Computed values

According to DFT (PBEsol), Mg$_4$LaCd in P4/mmm has a lowest optical phonon at the zone centre (negative if imaginary) of 64.27 cm⁻¹.

According to DFT (PBEsol), PdSe$_2$F in C222$_1$ (+3% uniaxial strain along [100], other dimensions held) has a lowest optical phonon at the zone centre (negative if imaginary) of 59.61 cm⁻¹.

According to DFT (r2SCAN), ordered GaP$_{0.2}$Sb$_{0.8}$ in I$\bar{4}$ has a lowest optical phonon at the zone centre (negative if imaginary) of 74.95 cm⁻¹, a mean lattice thermal conductivity at 300 K of 18.78 W/(m K), a lattice thermal conductivity across the c axis at 300 K of 18.77 W/(m K), a lattice thermal conductivity along the c axis at 300 K of 18.79 W/(m K) and a mean lattice thermal conductivity at 300 K with a single isotope of each element of 19.11 W/(m K).

At the MACE-MPA-0 (machine-learned potential) level, PtPbPO$_6$ in P312 (on the lattice of PtPbAsO6) shows a lowest optical phonon at the zone centre (negative if imaginary) of 49.58 cm⁻¹.

According to DFT (r2SCAN), CoPdGe$_4$ in R$\bar{3}$m (-3% biaxial strain in the (0001) plane, other dimensions held) has a lowest optical phonon at the zone centre (negative if imaginary) of 63.85 cm⁻¹.

At the MACE-MPA-0 (machine-learned potential) level, SrPdO$_3$ in C2/m shows a lowest optical phonon at the zone centre (negative if imaginary) of 43.67 cm⁻¹.

According to DFT (r2SCAN), FeSi-type RuSi (+3% uniaxial strain along [001], other dimensions held) has a lowest optical phonon at the zone centre (negative if imaginary) of 161.6 cm⁻¹.

At the rVV10 level, Cu$_2$SnBr$_6$ in R$\bar{3}$ (at 4 GPa) shows a lowest optical phonon at the zone centre (negative if imaginary) of 39.88 cm⁻¹.

According to BEEF-vdW, VTe$_2$ in P$\bar{3}$m1 (on the lattice of SnTe2) has a lowest optical phonon at the zone centre (negative if imaginary) of 61.89 cm⁻¹.

According to vdW-DF-C09, Si2S in Cmcm (at 2 GPa) has a lowest optical phonon at the zone centre (negative if imaginary) of 51.35 cm⁻¹.

At the r2SCAN+D3(BJ)-ATM level, KF$_2$ in R$\bar{3}$m shows a lowest optical phonon at the zone centre (negative if imaginary) of 60.92 cm⁻¹, a mean electronic relative permittivity of 2.492 and a long-wavelength refractive index (mean over directions) of 1.579.

At the DFT (PBEsol) level, Ca$_3$BBiO$_3$ in P6$_3$/mmc (on the lattice of Ca3BSbO3) shows a lowest optical phonon at the zone centre (negative if imaginary) of 56.61 cm⁻¹, a mean electronic relative permittivity of 6.038, a long-wavelength refractive index (mean over directions) of 2.457 and a birefringence (extraordinary less ordinary index) of -0.161.

According to PET-MAD-S 1.6 (machine-learned potential), LaPtAsF in P4/nmm (remark: doubtful: it relaxed to a cell whose proportions differ from the given one's by over 8%) has a lowest optical phonon at the zone centre (negative if imaginary) of -38.34 cm⁻¹.

At the DFT (r2SCAN) level, ordered Cd$_{0.8}$Zn$_{0.2}$Se$_{0.4}$Te$_{0.6}$ in Imm2 shows a lowest optical phonon at the zone centre (negative if imaginary) of 30.13 cm⁻¹.

At the PBEsol+D3 level, CsSnCl2Br in Cm shows a lowest optical phonon at the zone centre (negative if imaginary) of 21.32 cm⁻¹.

According to hybrid DFT (HSE06), Ca3In2Ge in Cmmm has a lowest optical phonon at the zone centre (negative if imaginary) of 58.12 cm⁻¹.

At the PET-MAD-S 1.6 (machine-learned potential) level, AgZn$_2$InO$_4$ in I$\bar{4}$2m shows a lowest optical phonon at the zone centre (negative if imaginary) of 52.09 cm⁻¹.

At the SevenNet-l3i5 (machine-learned potential) level, TaInF$_6$ in Fm$\bar{3}$m shows a lowest optical phonon at the zone centre (negative if imaginary) of 37.07 cm⁻¹.

At the PET-OMAD-S (machine-learned potential) level, LaCdSi in I4$_1$md shows a lowest optical phonon at the zone centre (negative if imaginary) of -45.53 cm⁻¹.

According to hybrid DFT (HSE06), SrPbF$_6$ in R$\bar{3}$m has a lowest optical phonon at the zone centre (negative if imaginary) of -59.13 cm⁻¹.

At the DFT (PBEsol) level, Sc$_6$Sn$_2$SiTe$_3$ in C2/m (at 2 GPa) shows a lowest optical phonon at the zone centre (negative if imaginary) of 64.45 cm⁻¹.

At the MACE-MPA-0+D3(BJ) (machine-learned potential) level, Sn3SSe5 in R3 shows a lowest optical phonon at the zone centre (negative if imaginary) of 59.79 cm⁻¹.

At the Stillinger-Weber (force field) level, ordered Cd$_{0.2}$Hg$_{0.8}$Se$_{0.6}$Te$_{0.4}$ in Imm2 (+0.8% biaxial strain in the (001) plane) shows a lowest optical phonon at the zone centre (negative if imaginary) of 33.96 cm⁻¹.

At the DFT (PBEsol) level, ordered Ge$_{0.375}$Si$_{0.625}$ in R3m (+0.8% uniaxial strain along [0001]) shows a lowest optical phonon at the zone centre (negative if imaginary) of 58.80 cm⁻¹.